non-crystalline In-Ga oxide of metal composition In:Ga = 1:2, O atom (bonded to 4 Ga; 3.44 Å from the defect) at interstitial H (charge +1; as a hydroxyl; nearest metals Ga at 2.4 Å, Ga at 2.5 Å, In at 3.0 Å, Ga at 3.2 Å and Ga at 3.3 Å)
functional: r²SCAN
remark: such values missed their lab check; a learned potential made the glass; includes a lasting rearrangement of the glass
C_Q (e²qQ/h) of ¹⁷O: 3.05 MHz
electric field gradient asymmetry parameter: 0.41

amorphous Ga-Zn oxide (Ga:Zn = 5:1), O atom (bonded to 3 Ga at 1.80 to 2.17 Å), defect-free, quenched sample 5
functional: r²SCAN with semicore states
remark: such values missed their lab check; a learned potential made the glass; the sign means little, as η is near 1
C_Q (e²qQ/h) of ¹⁷O: -5.49 MHz

amorphous In-Ga oxide (In:Ga = 1:5), O atom (bonded to 3 Ga; 2.94 Å from the defect) at interstitial H (charge -1; as H on metal; nearest metals Ga at 1.9 Å, In at 1.9 Å, Ga at 3.0 Å, Ga at 3.2 Å and Ga at 3.5 Å)
functional: LAK on r²SCAN geometries
remark: such values missed their lab check; a learned potential made the glass; usually not the lowest form at this charge
C_Q (e²qQ/h) of ¹⁷O: 6.52 MHz

amorphous multicomponent oxide with In, Ga and Zn cations in a mole ratio of 1:3:6, O atom (bonded to 1 Ga and 3 Zn; to 1 Ga and 2 Zn without the defect; 3.98 Å from the defect) at interstitial H (charge +1; as a hydroxyl; nearest metals Zn at 2.3 Å, Zn at 2.4 Å, Zn at 2.5 Å, Zn at 2.6 Å and In at 2.8 Å)
functional: HSE06 on r²SCAN geometries
remark: such values missed their lab check; a learned potential made the glass; includes a lasting rearrangement of the glass; the sign means little, as η is near 1
C_Q (e²qQ/h) of ¹⁷O: 1.90 MHz

non-crystalline In-Zn oxide of metal composition In:Zn = 2:1, O atom (bonded to 3 In and 1 Zn at 1.94 to 2.23 Å), quenched, defect-free, sample ID 5
functional: LAK on r²SCAN geometries
remark: such values missed their lab check; a learned potential made the glass
C_Q (e²qQ/h) of ¹⁷O: -1.55 MHz

non-crystalline Ga-Zn oxide of metal composition Ga:Zn = 2:1, O atom (bonded to 3 Ga at 1.84 to 1.91 Å), quenched, defect-free, sample ID 3
functional: LAK on r²SCAN geometries
remark: such values missed their lab check; a learned potential made the glass
C_Q (e²qQ/h) of ¹⁷O: 4.49 MHz

amorphous In-Ga-Zn oxide (In:Ga:Zn = 1:4:1), O atom (bonded to 2 In and 2 Ga; 2.69 Å from the defect) at an O vacancy (charge 0; the missing O was bonded to 2 Ga and 1 Zn; nearest metals Ga at 1.6 Å, Zn at 1.7 Å, Ga at 2.2 Å, Ga at 2.6 Å and In at 3.3 Å)
functional: r²SCAN
remark: such values missed their lab check; a learned potential made the glass
C_Q (e²qQ/h) of ¹⁷O: 2.60 MHz
electric field gradient asymmetry parameter: 0.78

a-InGaZnO<sub>4</sub> (cooling rate 3 K/ps), O atom (bonded to 2 Ga and 1 Zn; 3.11 Å from the defect) at an O vacancy holding one H (charge -1; as H on metal; the missing O was bonded to 1 In, 1 Ga and 1 Zn; nearest metals Ga at 1.6 Å, In at 1.9 Å, Zn at 1.9 Å, Ga at 3.2 Å and In at 3.5 Å)
functional: LAK on r²SCAN geometries
remark: such values missed their lab check; a learned potential made the glass; metals trap two of the electrons, and in HSE06 such forms are almost never as stable as charge +1; includes a lasting rearrangement of the glass; the sign means little, as η is near 1
C_Q (e²qQ/h) of ¹⁷O: -4.70 MHz

amorphous Ga<sub>2</sub>O<sub>3</sub>, O atom (bonded to 3 Ga at 1.84 to 2.01 Å), quenched, defect-free, sample ID 6
functional: LAK on r²SCAN geometries
remark: such values missed their lab check; a learned potential made the glass
C_Q (e²qQ/h) of ¹⁷O: 5.67 MHz

non-crystalline In-Zn oxide of metal composition In:Zn = 1:2, O atom (bonded to 2 In and 2 Zn; 2.66 Å from the defect) at interstitial H (charge -1; as H on metal; nearest metals Zn at 1.8 Å, In at 2.0 Å, In at 2.1 Å, Zn at 2.9 Å and Zn at 2.9 Å)
functional: LAK on r²SCAN geometries
remark: such values missed their lab check; a learned potential made the glass; usually not the lowest form at this charge; includes a lasting rearrangement of the glass
C_Q (e²qQ/h) of ¹⁷O: 2.35 MHz

non-crystalline Ga-Zn oxide of metal composition Ga:Zn = 1:5, O atom (bonded to 4 Zn at 1.92 to 2.02 Å), quenched, defect-free, sample ID 7
functional: LAK on r²SCAN geometries
remark: such values missed their lab check; a learned potential made the glass
C_Q (e²qQ/h) of ¹⁷O: -1.19 MHz

non-crystalline In-Ga oxide of metal composition In:Ga = 2:1, O atom (bonded to 2 In and 1 Ga at 1.86 to 2.15 Å), quenched, defect-free, sample ID 5
functional: LAK on r²SCAN geometries
remark: such values missed their lab check; a learned potential made the glass
C_Q (e²qQ/h) of ¹⁷O: 5.06 MHz

non-crystalline Ga-Zn oxide of metal composition Ga:Zn = 1:1, O atom (bonded to 2 Ga and 1 Zn; 3.47 Å from the defect) at interstitial H (charge +1; as a hydroxyl; nearest metals Zn at 2.5 Å, Ga at 2.5 Å, Ga at 2.5 Å, Ga at 2.6 Å and Zn at 2.8 Å)
functional: r²SCAN
remark: such values missed their lab check; a learned potential made the glass; includes a lasting rearrangement of the glass
C_Q (e²qQ/h) of ¹⁷O: 5.47 MHz
electric field gradient asymmetry parameter: 0.39

amorphous In-Zn oxide (In:Zn = 5:1), O atom (bonded to 4 In; 3.10 Å from the defect) at an O vacancy (charge 0; the missing O was bonded to 3 In; nearest metals In at 1.7 Å, In at 1.8 Å, In at 2.1 Å, In at 3.5 Å and In at 3.8 Å)
functional: LAK on r²SCAN geometries
remark: such values missed their lab check; a learned potential made the glass; it may ionize in a larger cell
C_Q (e²qQ/h) of ¹⁷O: -2.28 MHz

amorphous multicomponent oxide with In, Ga and Zn cations in a mole ratio of 2:3:1, O atom (bonded to 2 Ga; 3.94 Å from the defect) at interstitial H (charge -1; as a hydroxyl; nearest metals Ga at 2.3 Å, Zn at 2.5 Å, Zn at 2.8 Å, Ga at 2.9 Å and In at 2.9 Å)
functional: HSE06 on r²SCAN geometries
remark: such values missed their lab check; a learned potential made the glass; it may ionize in a larger cell; metals trap two of the electrons, and in HSE06 such forms are almost never as stable as charge +1
C_Q (e²qQ/h) of ¹⁷O: 5.38 MHz

amorphous multicomponent oxide with In, Ga and Zn cations in a mole ratio of 3:2:1, O atom (bonded to 1 In, 1 Ga and 1 Zn; 1.67 Å from the defect) at interstitial H (charge +1; as a hydroxyl; nearest metals Ga at 2.2 Å, Ga at 2.4 Å, Zn at 2.5 Å, In at 3.0 Å and In at 3.0 Å)
functional: HSE06 on r²SCAN geometries
remark: such values missed their lab check; a learned potential made the glass
C_Q (e²qQ/h) of ¹⁷O: -3.73 MHz